First-principles data

Compound & Space group & Case & Functional & Remark & Result & experiment \\
\hline
Hf2ZrSnS8 & P-42m & at 5 GPa & DFT (LDA) & - & mean atomic volume 19 Å^3/atom & - \\
Na$_3$FeAl$_9$Si$_5$ (sodium iron aluminum silicide) & P$\bar{6}$2m & - & DFT (PBE) & - & mean atomic volume 18 Å^3/atom & - \\
Ta$_4$VC$_5$ (tantalum vanadium carbide) & C2/m & - & MACE-MPA-0 (machine-learned potential) & without LO-TO splitting & highest Γ-point phonon frequency 683 cm⁻¹ & - \\
Al$_2$Ga$_2$P$_3$As & Pm & - & DFT (LDA) & - & mean atomic volume 21 Å^3/atom & - \\
HfNb2CN2 & P3m1 & - & MACE-MPA-0 (machine-learned potential) & - & lowest q = 0 optical phonon frequency ν$_{opt}$ (minus sign if imaginary) 81.80 cm⁻¹ & - \\
Ga3Al3N5P & P3m1 & - & PET-MAD-S 1.6 (machine-learned potential) & - & formation enthalpy -1.0 eV/atom & - \\
intermetallic TiCuAl$_2$ & Imm2 & under uniaxial strain of +1.5% in the [010] direction & EAM (force field) & doubtful: it relaxed to a cell whose proportions differ from the given one's by over 8% & total energy per atom referenced to zero strain 1.290 meV atom⁻¹; uniaxial stress σ (positive in tension) 1.737 GPa & - \\
InGa3P4 & Amm2 & on the lattice of InGa3As4 & DFT (PBE) & - & average nearest-neighbor distance ⟨d$_{NN}$⟩ 2.506 angstrom; average distance from the P site to its 4 nearest neighbors 2.539 angstrom & - \\
Sn5Ge3O8 & Cm & at 1.5 GPa & rev-vdW-DF2 & - & largest O–ligand distance in the first coordination shell 2.433 angstrom; volume strain ε$_V$ -4.193 % & - \\
PdNiGe2 & Pmc21 & on the lattice of PdNiSi2 & DFT (r2SCAN) & - & D(E) averaged from about 0.2 eV below to about 0.2 eV above E$_F$ 0.231 states/eV per atom & - \\
Fe5Co2Pt2Ni & P4/mmm & -1% uniaxial strain along [110] & DFT (r2SCAN) & - & magnetic moment 2.0 μB per atom & - \\
Hf$_3$WSi$_8$ (hafnium tungsten silicide) & Amm2 & - & DFT (r2SCAN) & - & D(E) averaged from about 0.4 eV below to about 0.4 eV above E$_F$ 0.372 states/eV per atom & - \\
MgHg3S3Se & Pm & +2% biaxial strain in the (001) plane, other dimensions held & SevenNet-0 (machine-learned potential) & - & total energy per atom referenced to zero strain 6.723 meV atom⁻¹; mean in-plane stress (negative in compression) 1.924 GPa & - \\
PbSiGe$_6$ & Amm2 & under uniaxial strain of -0.8% in the [010] direction & PBEsol+D3 & doubtful: the k-mesh, or the interpolation on it, may be too coarse & D(E) averaged from about 0.2 eV below to about 0.2 eV above E$_F$ 0.063 states/eV per atom & - \\
intermetallic Ca$_3$In$_2$Bi$_4$ & Pnnm & - & SevenNet-0 (machine-learned potential) & - & formation enthalpy -0.6 eV/atom & - \\
Pb2ZrTiO6 & P4/mmm & at 6 GPa & SevenNet-0 (machine-learned potential) & - & mean atomic volume 13 Å^3/atom & - \\
PtNi3Ge2Si2 & Pm & - & DFT (PBEsol) & - & shortest Ni–neighbor distance in the first coordination shell 2.292 angstrom; largest Ni–ligand distance in the first coordination shell 2.799 angstrom & - \\
Hg$_3$S$_2$Se & P3m1 & at 4 gigapascals & DFT (PBE) & - & mean atomic volume 26 Å^3/atom & - \\
cubic aluminum antimonide & - & - & DFT (PBE) & - & bulk elastic modulus 50 GPa & bulk modulus 59.3 GPa (single crystal, 300 K) \\
Ga2PAs & Pm & - & DFT (PBE) & - & mean atomic volume 23 Å^3/atom & - \\
AgMnF3 & Pm-3m & - & DFT (PBE) & not the ground state; doubtful: it includes the strain energy of another functional's geometry & formation enthalpy -1.7 eV/atom & - \\
Cu2MnSn & Ama2 & - & PET-OMat-S (machine-learned potential) & not the ground state & G$_H$ 32.15 GPa; Hill-averaged Young's modulus 85.45 GPa; isotropic Poisson ratio (VRH) 0.329; isotropic aggregate V$_P$ 3.878 km s⁻¹; S-wave velocity of the polycrystalline material 1.958 km s⁻¹; elastic Debye temperature θ$_D$ 265.6 K & - \\
Co$_2$Ni$_2$SiGe$_3$ & Pm & (001) plane strained biaxially by -0.8% & SevenNet-l3i5 (machine-learned potential) & - & mean atomic volume 13 Å^3/atom & - \\
Y$_2$NF$_2$Br & P$\bar{6}$m2 & - & PET-OMAD-S (machine-learned potential) & - & mean atomic volume 17 Å^3/atom & - \\